Simulation summary

noncentrosymmetric orthorhombic Pca2₁ polymorph of HfO2, (001) film at +1% biaxial strain, single domain, axis 1 the long one and 3 along the polarization as counted from fluorite by DFT (LDA) (remark: not checked against measurements) → elastic constant C44 95 GPa, elastic constant C55 96 GPa, elastic constant C66 136 GPa
rutile-phase TiO2 containing 1 Al in place of Ti and 1 F in place of O per 8 formula units, lowest arrangement found, (110) film at 0% biaxial strain, space group Cm, the ideal rutile cell's axes a ≤ b by r2SCAN+rVV10 (remark: this method missed its lab check; the cell is polar, so this may be a frozen ferroelectric's response; r2SCAN+rVV10 missed a lab check of how strain shifts anatase's soft mode; undoped rutile TiO2 comes out much too soft) → soft-mode frequency along a 99 cm-1, soft-mode frequency along b 99 cm-1, soft-mode frequency along c 119 cm-1, soft-mode share of the ionic permittivity along a 0.14, soft-mode share of the ionic permittivity along b 0.14, soft-mode share of the ionic permittivity along c 0.64
SiO2 on polar 4H-SiC surfaces, C atom (bonded to 1 F at 1.33 Å and 3 Si at 1.99 to 2.03 Å; bonded to the added F; 0.4 Å into the amorphous SiO2 from the interface at the Si face (0001) of 4H-SiC) at a C dangling bond (backed by three Si, a C adatom over a second-layer C) with added F (charge 0; 1.1 Å into the amorphous SiO2 from the interface at the Si face (0001) of 4H-SiC) in a stack by HSE06 ΔSCF (remark: atoms' shifts narrowly missed their lab check; one small model of the interface) → core-level C 1s binding-energy shift (relative to the same atom without the defect) 2.04 eV
amorphous In-Ga-Zn oxide (In:Ga:Zn = 10:1:1), Zn atom (bonded to 4 O; 3.05 Å from the defect) at an O vacancy holding one H (charge +1; as H on metal; the missing O was bonded to 3 In; nearest metals In at 2.1 Å, In at 2.3 Å, In at 2.4 Å, In at 2.9 Å and Zn at 3.2 Å) by DFT (r2SCAN) (remark: such values missed their lab check; a learned potential made the glass) → quadrupole coupling C_Q of ⁶⁷Zn 18.2 MHz, field-gradient asymmetry η 0.87
MoO(OH)Br2* dissociation to MoO2Br2* + H* at the (321) surface of molybdenum by optB88-vdW//rev-vdW-DF2 (remark: the same calculation in rev-vdW-DF2 missed its lab check) → activation barrier from the adsorbed reactant 0.63 eV
silicon-I, Pd_Si center, charge +1, spin 1/2, about C3v symmetry, nucleus: Si with 4 Si at 2.34 to 2.35 Å, 2.34 Å from the atom with the most spin, mean of 3 alike by hybrid DFT (HSE06) (remark: the isotropic part lacks core polarization) → principal ²⁹Si hyperfine value (smallest in size) 0.83 MHz, principal ²⁹Si hyperfine value (middle in size) 5.00 MHz, principal ²⁹Si hyperfine value (largest in size) 6.41 MHz
surface-bound CHCHCHCHCCH on aluminum-terminated θ-CuAl2(001) by optB88-vdW//rev-vdW-DF2 (remark: the same calculation in rev-vdW-DF2 missed its lab check) → formation energy (against CH4(g) and H2(g)) 5.92 eV
underdense amorphous InGaZnO4 of density 5.24 g/cm³, O atom (of a hydroxyl; neighbours Zn at 2.01 Å (which has 4 O), In at 2.26 Å (6 O), In at 2.29 Å (3 O); H at 0.972 Å; 0.97 Å from the defect) at interstitial H (charge -1; as a hydroxyl; nearest metals Zn at 2.4 Å, Ga at 2.6 Å, In at 2.6 Å, In at 2.7 Å and Ga at 2.9 Å) by LAK ΔSCF on r2SCAN geometries (remark: a learned potential made the glass; metals trap two of the electrons, and in HSE06 such forms are almost never as stable as charge +1; without the cell's charged background, about 0.2 eV higher per unit of positive charge) → core-level O 1s binding-energy shift (relative to its element's mean in the defect-free film) 1.64 eV
cleavage of hydrogen from surface-bound C2H6, with C2H5 and H both staying adsorbed, on C54-TiSi2(111) terminated by silicon by harmonic transition-state theory on RPBE//rev-vdW-DF2 → log10 of the backward rate constant in s⁻¹ (300 °C, per site at unit coverages) 2.2, log10 of the reaction probability per collision from the gas (300 °C) -18.2
tellurantimony (antimony telluride), C_Te center, on the 6c site with 3 Sb neighbours at a mean 3.00 Å, with the pure elements as reservoirs by hybrid DFT (HSE06) (remark: an unsure finite-size correction; not checked against measurements) → formation energy with Fermi level in mid gap 3.67 eV, most stable charge with Fermi level in mid gap -2 e, formation energy with Fermi level at valence band top (charge -2) 4.11 eV
Pca2_1 ZrO2 (011) slab in vacuum (8 cation layers), polar axis c, 1×2 cell, with 1 × (O²⁻ added on the positive face and O²⁻ taken off on the negative face) per 76 Å² cell by r2SCAN+rVV10 (remark: not checked against measurements) → surface stress along the cell's 5.27 Å edge (positive if tensile) -0.52 N/m, surface stress perpendicular to the cell's 5.27 Å edge (positive if tensile) 5.10 N/m, magnitude of the shear surface stress along the cell's 5.27 Å edge 0.26 N/m
gas-phase dissociation MoCl(NMe2) → Mo(NMe2) + Cl by r2SCAN-D4//ωB97X-D3(BJ) (remark: not checked against measurements) → bond dissociation energy at 0 K 4.61 eV
β-Si3N4(0001) (NH2: 6.0 nm⁻², NH: 6.0 nm⁻²), band of the symmetric N-H stretch of weakly hydrogen-bonded NH2 bonded to Si (4 modes per cell) at the reacting site before the step N-H* + Hf(MeCp)2Me(OMe) → N-Hf(MeCp)2(OMe)* + CH4, 1.5 nm² cell by r2SCAN+rVV10 (remark: such values missed their lab check in r2SCAN+rVV10; rough for a hydrogen-bonded group) → anharmonic wavenumber (Morse estimate) 3339 cm-1
Hf(OMe)4 adsorbed on Ru(0001), with a quarter layer of O in hcp hollows (2×2), coverage 0.99 per nm², intact by r2SCAN+rVV10 → shortest bond from adsorbate Hf to surface Ru 2.79 Å, shortest bond from adsorbate Hf to surface O 2.20 Å, shortest bond from adsorbate O to surface Ru 2.16 Å, largest change in Hf-O bond length on adsorption 0.237 Å, largest change in C-O bond length on adsorption 0.037 Å
rhodium (Rh) [Fm-3m], H interstitial at the (111) CTB by DFT (r2SCAN) → Bader charge of H (on the lowest site in the fault) -0.12 e, distance from H to its nearest atom (on the lowest site in the fault) 1.941 Å, Bader charge of H (far from the fault) -0.10 e, distance from H to its nearest atom (far from the fault) 1.939 Å, relaxation volume (far from the fault) 2.5 Å³
the gas-phase dissociative ionization e⁻ + CH3CCl3 → CH3CCl2 + Cl⁺ + 2 e⁻, parent molecule: 1,1,1-trichloroethane by B2GP-PLYP-D3(BJ)//ωB97X-D3(BJ) (remark: this method's mean absolute error is over its lab check's limit) → thermochemical threshold energy at 0 K 15.92 eV
amorphous In-Ga-Zn-O (In:Ga:Zn = 4:2:3), In atom (bonded to 6 O; 2.75 Å from the defect) at an O vacancy holding two H (charge +2; as one H on metal and a hydroxyl; the missing O was bonded to 3 In; nearest metals In at 2.0 Å, In at 2.2 Å, In at 2.2 Å, Ga at 3.0 Å and Zn at 3.1 Å) by LAK on r2SCAN geometries (remark: such values missed their lab check, which had only other elements; a learned potential made the glass; the sign means little, as η is near 1) → quadrupole coupling C_Q of ¹¹⁵In 199 MHz
gaseous Nb(NtBu)H2, name: (tert-butylimido)dihydridoniobium by binary-encounter-Bethe (BEB) theory on Hartree-Fock orbitals with an ωB97M-V threshold (remark: not checked against measurements; Hartree-Fock's electronic state may differ from DFT's) → peak total electron-impact ionization cross section 18.6 Å², electron energy at the peak of the ionization cross section 72 eV
α-cristobalite SiO2(101) with OSiMe3 and OH coverages of 2.4 and 2.4 nm⁻², surface C atom (bonded to 3 H, and to O of the adsorbate; 0.2 Å below the adsorbate-free surface's top heavy atom) beside reacted O3 (turned into CH3O3 (with CH3 from the slab, on Si)), coverage 0.61 per nm² by r2SCAN ΔSCF on r2SCAN+rVV10 geometries (remark: its lab check passed, but had no case like this; one of several forms of this termination; other products may be lower) → core-level C 1s binding energy (from the vacuum level of the adsorbate-free surface, calibrated to one measured line) 291.31 eV
the gas-phase dissociative electron attachment e⁻ + TaHCl → TaH⁻ + Cl by CCSD(T)//ωB97X-D3(BJ) (remark: not checked against measurements; a ground state's spin is unsure) → thermochemical threshold energy at 0 K 3.92 eV
H-for-O substitution at the (010)-plane 180° ferroelectric domain wall in o-phase (Pca2_1) Hf0.5Zr0.5O2, with the tetragonal pattern reversed and the polar layers in register, which is locally Pbca, cations ordered in planes that alternate along c, charge +1, defect at (0.25, 0.25, 0.25) of the non-polar parent's cell, 4-fold O site, one defect per 53 Å² of wall, wall moving with oxygen crossing the cation plane by r2SCAN+rVV10 (remark: not checked against measurements; uncorrected for its images' field, which can attract the wall) → barrier for the wall to step through the defect (easier direction) 0.908 eV, barrier for the wall to step through the defect (harder direction) 0.923 eV, highest overall climb for the wall to pass the defect (easier direction) 0.945 eV, highest overall climb for the wall to pass the defect (harder direction) 0.949 eV
decomposition of chemisorbed or physisorbed CH4 to surface-bound CH3 and H on Al/Co-terminated CoAl(110) by harmonic transition-state theory on r2SCAN+rVV10//rev-vdW-DF2 (remark: the same calculation in rev-vdW-DF2 missed its lab check on barriers; the slab's lower magnetic state isn't used) → log10 of the forward rate constant in s⁻¹ (200 °C) 6.4, log10 of the forward rate constant in s⁻¹ (300 °C) 7.1, log10 of the forward rate constant in s⁻¹ (400 °C) 7.6, log10 of the backward rate constant in s⁻¹ (300 °C, per site at unit coverages) 2.7, log10 of the reaction probability per collision from the gas (300 °C) -4.4
one Ru atom on suspended single-layer 1H-TaS2 containing one Ta vacancy by rev-vdW-DF2 (remark: the same calculation in r2SCAN+rVV10 missed its lab check) → binding energy (at its deepest site, against the free atom, positive if bound) 11.64 eV, energy relative to bulk Ru (at its deepest site) -4.48 eV, energy relative to an adatom on the pristine sheet (at its deepest site) -6.34 eV
one Ni atom on free-standing monolayer 1T-ZrS2 with two S vacancies, one in each face and as close as they can be by r2SCAN+rVV10 (remark: this method missed its lab check; the empty opening is metastable) → binding energy (at its deepest site, against the free atom, positive if bound) 5.07 eV, energy relative to the free atom (at the transition state for passing through) -3.48 eV, energy relative to bulk Ni (at its deepest site) -0.22 eV, energy relative to bulk Ni (at the transition state for passing through) 1.37 eV, energy relative to an adatom on the pristine sheet (at its deepest site) -0.56 eV, energy relative to an adatom on the pristine sheet (at the transition state for passing through) 1.03 eV
α-PdCl2(110), reaction Pd* + PMe3(g) → Pd(PMe3)* at a top Pd atom (originally bonded to 4 Cl), 1.55 nm² cell by rev-vdW-DF2//r2SCAN+rVV10 (remark: not checked against measurements) → reaction energy of the ligand's uptake -1.40 eV
clean (110) surface of RuAl, surface Ru atom (bonded to H, 6 Al and 4 Ru; 0.1 Å above the adsorbate-free surface's top heavy atom; one of 2 alike) beside adsorbed atomic H, coverage 1.00 per nm² by r2SCAN on r2SCAN+rVV10 geometries → Bader charge of Ru (ground state) -1.59 e, Bader charge of Ru (with the core hole, counting its charge) -1.46 e
the gas-phase dissociative electron attachment e⁻ + C2H5Br → CH2Br⁻ + CH3, parent molecule: bromoethane by B2GP-PLYP-D3(BJ)//ωB97X-D3(BJ) (remark: not checked against measurements) → thermochemical threshold energy at 0 K 2.94 eV
pristine NiSi(010) in the Pnma setting with b as the smallest lattice parameter, surface Ni atom (bonded to 4 Si, and to Cl of the adsorbate; 0.2 Å above the adsorbate-free surface's top heavy atom) beside intact adsorbed SiH3Cl, coverage 0.89 per nm² by r2SCAN ΔSCF on r2SCAN+rVV10 geometries (remark: its lab check passed, but had no case like this; the thin slab distorts; the surface is metastable, as it has a lower form; partly dissociated, with a bond stretched by over 18%; at best metastable, as a reacted form is lower) → core-level Ni 2p3/2 binding-energy shift (relative to the substrate's own line) -0.82 eV, initial-state part of the Ni 2p3/2 shift (relative to the substrate's own line) -0.77 eV, final-state (screening) part of the Ni 2p3/2 shift (relative to the substrate's own line) -0.05 eV
CaCoSi [P4/nmm], r2SCAN structure by HSE06 + Boltzmann transport with a constant mean free path (remark: not checked against measurements; without dispersion, so weakly bound layers or chains may lie too far apart) → transverse orbital magnetoresistance Δρ/ρ (averaged over three axes, with field times mean free path at 100 T nm) 0.47 %, transverse orbital magnetoresistance Δρ/ρ (averaged over three axes, with field times mean free path at 1000 T nm) 16 %, longitudinal orbital magnetoresistance Δρ/ρ (averaged over three axes, with field times mean free path at 100 T nm) 0.16 %, longitudinal orbital magnetoresistance Δρ/ρ (averaged over three axes, with field times mean free path at 1000 T nm) 5.0 %
solid Nb(C7H7)(C5H4Me) (C7H7 has SMILES C1=CC=C[CH-]C=C1), molecular crystal, space group P21/c, 4 formula units per primitive cell, hypothetical packing copied from the Ta analogue by PBE0-D4//rev-vdW-DF2 (remark: the same calculation in rev-vdW-DF2 missed its lab check on differences between like compounds) → static sublimation energy (no vibrations) 89.9 kJ/mol, sublimation enthalpy at 298 K (estimated as the static energy minus 2RT) 85.0 kJ/mol, D4 dispersion part of the static sublimation energy 92.3 kJ/mol
amorphous ZrO2/amorphous Al2O3 heterostructure, Al atom (bonded to 6 O at 1.84 to 2.05 Å; 0.1 Å into the amorphous ZrO2 from the interface) in a stack by r2SCAN ΔSCF on HSE06 geometries (remark: atoms' shifts narrowly missed their lab check; one small model of the interface; the frozen core made Al's shifts 12% off in test molecules; includes this model's interface dipole) → core-level Al 2p binding-energy shift (relative to the mean line inside the amorphous Al2O3) -0.35 eV
monoclinic-phase HfO2(001) capacitor with Ti3AlC(001) electrodes, Ti atom (bonded to 1 O at 1.94 Å, 1 C at 2.09 Å and 4 Al at 2.75 to 3.05 Å; in the electrode's outer plane) in a stack by PBEsol ΔSCF on r2SCAN geometries (remark: atoms' shifts narrowly missed their lab check; one small model of the interface; the stack's own moments are left out) → core-level Ti 2p3/2 binding energy (from the Fermi level, calibrated to one measured line) 454.91 eV, core-level Ti 2p binding-energy shift (relative to the mean line inside the electrode) 0.33 eV, initial-state part of the Ti 2p shift (relative to the mean line inside the electrode) 0.46 eV, final-state (screening) part of the Ti 2p shift (relative to the mean line inside the electrode) -0.13 eV